First-principles data

orthorhombic Cu₃Ti intermetallic (space group Pmmn) by r2SCAN+SOC => density of states within about 0.4 eV of the Fermi level 0.558 states/eV per atom